DFT results

pristine Cu(110), ordered monolayer of the carboxylic acid C11H5F17O2 (R-COOH → RCOO* + ½ H2, R = 1H,1H,2H,2H-perfluorodecyl), 3.19 molecules/nm², 2 per cell; optB88-vdW on rev-vdW-DF2 geometries (remark: this kind of calculation missed its lab check; such changes were mostly too negative; noisy by about 0.05 eV; a thicker slab binds a little more weakly); work function shift relative to the uncoated surface: 1.26 eV
bare hexagonal La2O3(0001), ordered monolayer of the amine C4H11N (R-NH2 → RNH2*, R = butyl), 4.99 molecules per nm², 2 per cell; BEEF-vdW on rev-vdW-DF2 geometries (remark: this kind of calculation missed its lab check; such changes were mostly too negative); ΔΦ (vacuum level shift, no band bending): -1.47 eV
pristine Pt(111), ordered monolayer of the carboxylic acid C13H23F3O2 (R-COOH → RCOO* + ½ H2, R = 12,12,12-trifluorododecyl), 3.75 molecules/nm², 1 per cell; rev-vdW-DF2 (remark: this kind of calculation missed its lab check; such changes were mostly too negative); work function shift relative to the uncoated surface: -0.97 eV
bare ZrN(100), ordered monolayer of the amine C4H11N (R-NH2 → RNH2*, R = butyl), 3.82 molecules per nm², 2 per cell; r2SCAN+rVV10 on rev-vdW-DF2 geometries (remark: this kind of calculation missed its lab check; such changes were mostly too negative); work function shift relative to the uncoated surface: -1.12 eV
bare rutile GeO2(110), ordered monolayer of the amine C6H7N (R-NH2 → RNH2*, R = phenyl), 4.2 molecules per nm², 3 per cell; BEEF-vdW on rev-vdW-DF2 geometries (remark: this kind of calculation missed its lab check; sensitive to the slab's thickness; such changes were mostly too negative; not every molecule is bonded to the surface); ΔΦ (vacuum level shift, no band bending): -2.41 eV
bare RuO2(110), ordered monolayer of the phosphonic acid C18H39O3P (R-PO(OH)2 → RPO3H* + H*, R = octadecyl, H* on a surface anion), 2.55 molecules per nm², 1 per cell; BEEF-vdW on rev-vdW-DF2 geometries (remark: this kind of calculation missed its lab check; r2SCAN+rVV10's magnetism here may be an artefact; such changes were mostly too negative; without spin, though the layer may be magnetic); work function shift relative to the uncoated surface: -0.62 eV
adsorbate-free AlN(10-10), ordered monolayer of the alcohol C8H18O (R-OH → RO* + H*, R = octyl, H* on a surface anion), 3.24 molecules/nm², 1 per cell; rev-vdW-DF2 (remark: this kind of calculation missed its lab check; such changes were mostly too negative); ΔΦ (vacuum level shift, no band bending): 0.08 eV
adsorbate-free TiN(100), ordered monolayer of the thiol C6HF5S (R-SH → RS* + ½ H2, R = pentafluorophenyl), 3.74 molecules/nm², 2 per cell; optB88-vdW on rev-vdW-DF2 geometries (remark: this kind of calculation missed its lab check; such changes were mostly too negative; noisy by about 0.05 eV); work function shift relative to the uncoated surface: 2.68 eV
clean rutile TiO2(110) slab, ordered monolayer of the thiol C11H22S (R-SH → RS* + H*, R = undec-10-enyl, H* on a surface anion), 5.23 molecules/nm², 2 per cell; r2SCAN+rVV10 on rev-vdW-DF2 geometries (remark: this kind of calculation missed its lab check; sensitive to the slab's thickness; such changes were mostly too negative; not every molecule is bonded to the surface; protons moved, so the layer isn't quite the equation's product); ΔΦ (vacuum level shift, no band bending): -0.51 eV
adsorbate-free RuAl(110), ordered monolayer of the amine C8H19N (R-NH2 → RNH2*, R = octyl), 3.19 molecules/nm², 2 per cell; optB88-vdW on rev-vdW-DF2 geometries (remark: this kind of calculation missed its lab check; r2SCAN+rVV10's magnetism here may be an artefact; such changes were mostly too negative; noisy by about 0.05 eV); work function shift relative to the uncoated surface: -2.30 eV
pristine Pd(111), ordered monolayer of the phosphonic acid C4H11O3P (R-PO(OH)2 → RPO3H* + ½ H2, R = butyl), 4.36 molecules/nm², 2 per cell; BEEF-vdW on rev-vdW-DF2 geometries (remark: this kind of calculation missed its lab check; r2SCAN+rVV10's magnetism here may be an artefact; such changes were mostly too negative); work function shift relative to the uncoated surface: -0.99 eV
bare monoclinic ZrO2(001), ordered monolayer of the thiol C4H10S (R-SH → RS* + H*, R = butyl, H* on a surface anion), 2.48 molecules per nm², 2 per cell; BEEF-vdW on rev-vdW-DF2 geometries (remark: this kind of calculation missed its lab check; such changes were mostly too negative; the surface may rebuild to a lower form); ΔΦ (vacuum level shift, no band bending): -0.67 eV
pristine Rh(111), ordered monolayer of the phosphonic acid C12H24F3O3P (R-PO(OH)2 → RPO3H* + ½ H2, R = 12,12,12-trifluorododecyl), 4.02 molecules/nm², 1 per cell; optB88-vdW on rev-vdW-DF2 geometries (remark: this kind of calculation missed its lab check; such changes were mostly too negative; noisy by about 0.05 eV); work function shift relative to the uncoated surface: -0.66 eV
tetragonal W2N of β-Mo2N type, bare (001) surface, ordered monolayer of the thiol C4H10S (R-SH → RS* + ½ H2, R = butyl), 5.46 molecules/nm², 1 per cell; rev-vdW-DF2 (remark: this kind of calculation missed its lab check; such changes were mostly too negative); work function shift relative to the uncoated surface: -0.91 eV
adsorbate-free NiAl(110), ordered monolayer of the carboxylic acid C7HF5O2 (R-COOH → RCOO* + ½ H2, R = pentafluorophenyl), 3.46 molecules/nm², 2 per cell; r2SCAN+rVV10 on rev-vdW-DF2 geometries (remark: this kind of calculation missed its lab check; such changes were mostly too negative); work function shift relative to the uncoated surface: -0.50 eV
hydroxylated wurtzite ZnO(0001), with 5.6 bridging OH per nm², ordered monolayer of the aminosilane C16H37NSi (O-H* + R-SiMe2(NMe2) → O-SiMe2R* + HNMe2, R = dodecyl), 2.77 molecules per nm², 1 per cell; rev-vdW-DF2 (remark: this kind of calculation missed its lab check; the polar slab has an unscreened field; such changes were mostly too negative); ΔΦ (vacuum level shift, no band bending): 0.77 eV
pristine Au(111), ordered monolayer of the carboxylic acid C7HF5O2 (R-COOH → RCOO* + ½ H2, R = pentafluorophenyl), 3.92 molecules/nm², 2 per cell; BEEF-vdW on rev-vdW-DF2 geometries (remark: this kind of calculation missed its lab check; such changes were mostly too negative; without the herringbone reconstruction); work function shift relative to the uncoated surface: 1.14 eV
pristine Co(0001), ordered monolayer of the phosphonic acid C12H24F3O3P (R-PO(OH)2 → RPO3H* + ½ H2, R = 12,12,12-trifluorododecyl), 3.81 molecules/nm², 1 per cell; BEEF-vdW on rev-vdW-DF2 geometries (remark: this kind of calculation missed its lab check; such changes were mostly too negative); work function shift relative to the uncoated surface: -0.01 eV
pristine Ag(111), ordered monolayer of the phosphonic acid C6H7O3P (R-PO(OH)2 → RPO3H* + ½ H2, R = phenyl), 3.47 molecules/nm², 1 per cell; r2SCAN+rVV10 on rev-vdW-DF2 geometries (remark: this kind of calculation missed its lab check; such changes were mostly too negative); work function shift relative to the uncoated surface: -0.68 eV
bare W(110), ordered monolayer of the alcohol C10H5F17O (R-OH → RO* + ½ H2, R = 1H,1H,2H,2H-perfluorodecyl), 3.54 molecules per nm², 1 per cell; rev-vdW-DF2 (remark: this kind of calculation missed its lab check; such changes were mostly too negative); work function shift relative to the uncoated surface: -0.05 eV
pristine Ir(111), ordered monolayer of the carboxylic acid C13H26O2 (R-COOH → RCOO* + ½ H2, R = dodecyl), 5.24 molecules/nm², 1 per cell; r2SCAN+rVV10 on rev-vdW-DF2 geometries (remark: this kind of calculation missed its lab check; such changes were mostly too negative); work function shift relative to the uncoated surface: -2.37 eV
bare (0001) surface of θ-TaN ending in an Ta layer, ordered monolayer of the phosphonic acid C4H11O3P (R-PO(OH)2 → RPO3H* + ½ H2, R = butyl), 4.48 molecules/nm², 1 per cell; r2SCAN+rVV10 on rev-vdW-DF2 geometries (remark: this kind of calculation missed its lab check; such changes were mostly too negative; its size may be too small, as electrons may leak into the layer); work function shift relative to the uncoated surface: -3.66 eV
pristine Ni(111), ordered monolayer of the amine C12H27N (R-NH2 → RNH2*, R = dodecyl), 3.85 molecules/nm², 1 per cell; rev-vdW-DF2 (remark: this kind of calculation missed its lab check; such changes were mostly too negative); work function shift relative to the uncoated surface: -2.70 eV
bare TiC(100), ordered monolayer of the thiol C18H38S (R-SH → RS* + ½ H2, R = octadecyl), 3.57 molecules per nm², 1 per cell; rev-vdW-DF2 (remark: this kind of calculation missed its lab check; such changes were mostly too negative); work function shift relative to the uncoated surface: -1.79 eV
dimerized Ge(100)-(2×1) with each dimer atom's dangling bond saturated by one H, ordered monolayer of the alkene C9H10 (Ge-H* + R-CH=CH2 → Ge-CH2CH2R*, R = benzyl), 3.13 molecules/nm², 2 per cell; r2SCAN+rVV10 on rev-vdW-DF2 geometries (remark: this kind of calculation missed its lab check; such changes were mostly too negative); ΔΦ (vacuum level shift, no band bending): -0.65 eV
(111)-oriented silicon passivated with one hydrogen atom on each topmost atom, ordered monolayer of the alkene C13H24 (Si-H* + R-CH=CH2 → Si-CH2CH2R*, R = undec-10-enyl), 3.13 molecules/nm², 2 per cell; optB88-vdW on rev-vdW-DF2 geometries (remark: this kind of calculation missed its lab check; such changes were mostly too negative); ΔΦ (vacuum level shift, no band bending): -0.49 eV
hydroxylated α-Al2O3(0001), with 15.3 bridging OH per nm², ordered monolayer of the silanetriol C11H24O3Si (O-H* + R-Si(OH)3 → O-Si(OH)2R* + H2O, R = undec-10-enyl), 5.11 molecules per nm², 1 per cell; r2SCAN+rVV10 on rev-vdW-DF2 geometries (remark: this kind of calculation missed its lab check; such changes were mostly too negative; the silanes aren't cross-linked); ΔΦ (vacuum level shift, no band bending): 1.51 eV
adsorbate-free MgO(100), ordered monolayer of the amine C18H39N (R-NH2 → RNH2*, R = octadecyl), 4.55 molecules/nm², 2 per cell; r2SCAN+rVV10 on rev-vdW-DF2 geometries (remark: this kind of calculation missed its lab check; such changes were mostly too negative); ΔΦ (vacuum level shift, no band bending): -1.52 eV
pristine Nb(110), ordered monolayer of the amine C8H19N (R-NH2 → RNH2*, R = octyl), 5.21 molecules/nm², 2 per cell; r2SCAN+rVV10 on rev-vdW-DF2 geometries (remark: this kind of calculation missed its lab check; such changes were mostly too negative); work function shift relative to the uncoated surface: -2.99 eV
pristine Al(111), ordered monolayer of the alkyne C10H18 (R-C≡CH → RCC* + ½ H2, R = octyl), 3.63 molecules/nm², 1 per cell; optB88-vdW on rev-vdW-DF2 geometries (remark: this kind of calculation missed its lab check; such changes were mostly too negative; noisy by about 0.05 eV; a thicker slab binds a little more weakly); work function shift relative to the uncoated surface: -1.19 eV
pristine Ru(0001), ordered monolayer of the sulfonic acid C6H6O3S (R-SO3H → RSO3* + ½ H2, R = phenyl), 3.17 molecules/nm², 1 per cell; rev-vdW-DF2 (remark: this kind of calculation missed its lab check; such changes were mostly too negative); work function shift relative to the uncoated surface: -2.70 eV
bare m-HfO2(001) surface, ordered monolayer of the phosphonic acid C6H2F5O3P (R-PO(OH)2 → RPO3H* + H*, R = pentafluorophenyl, H* on a surface anion), 2.53 molecules/nm², 2 per cell; optB88-vdW on rev-vdW-DF2 geometries (remark: this kind of calculation missed its lab check; such changes were mostly too negative; the surface may rebuild to a lower form; protons moved, so the layer isn't quite the equation's product; includes a rearrangement of the surface); ΔΦ (vacuum level shift, no band bending): -1.03 eV